Simulation summary

Sc₃Ni₇P₄ (space group C2/m); DFT (r2SCAN); ρλ along the worst axis: 43.0 ×10⁻¹⁶ Ω m²
TiCuZn₂ (space group P4/mmm); DFT (r2SCAN); ρλ along the worst axis: 18.4 ×10⁻¹⁶ Ω m²
BaIn2Bi (space group P4/mmm); r2SCAN+rVV10; ρλ along the worst axis: 16.2 ×10⁻¹⁶ Ω m²
Sc4C2SbTe (space group P-6m2); DFT (r2SCAN); ρλ along the worst axis: 636 ×10⁻¹⁶ Ω m²
Y2RhGa8 (space group P4/mmm); DFT (r2SCAN); ρλ along the worst axis: 26.1 ×10⁻¹⁶ Ω m²
La₃Zn (space group P4/mmm); DFT (r2SCAN); ρλ along the worst axis: 71.3 ×10⁻¹⁶ Ω m²
Y2Ru (space group I4/mmm); r2SCAN+rVV10; ρλ along the worst axis: 27.8 ×10⁻¹⁶ Ω m²
LaYRh₄Sn₂ (space group P6̄m2); DFT (r2SCAN); ρλ along the worst axis: 24.9 ×10⁻¹⁶ Ω m²
Ag7NiF12 (space group R-3); r2SCAN+U; ρλ along the worst axis: 111 ×10⁻¹⁶ Ω m²; degree of transport spin polarisation: -100 %
SrCo₂Zn₃ (space group P6/mmm); DFT (r2SCAN); ρλ along the worst axis: 59.7 ×10⁻¹⁶ Ω m²
La₆NiRu₂Cl₃ (space group C2/m); r2SCAN+rVV10; ρλ along the worst axis: 397 ×10⁻¹⁶ Ω m²
Y₃IrPtAl₂Sn₂ (space group Amm2); DFT (r2SCAN); ρλ along the worst axis: 35.0 ×10⁻¹⁶ Ω m²
Ti5Co6Zn (space group Immm); DFT (r2SCAN); ρλ along the worst axis: 30.6 ×10⁻¹⁶ Ω m²; degree of transport spin polarisation: 98 %
Y₃ScZn₈ (space group R3m); DFT (r2SCAN); ρλ along the worst axis: 18.7 ×10⁻¹⁶ Ω m²
Y₃Sc₃CuTe₂ (space group P6̄2m); DFT (r2SCAN); ρλ along the worst axis: 55.7 ×10⁻¹⁶ Ω m²
Dy₂Ni₂In (space group Cmmm); DFT (r2SCAN); ρλ along the worst axis: 31.2 ×10⁻¹⁶ Ω m²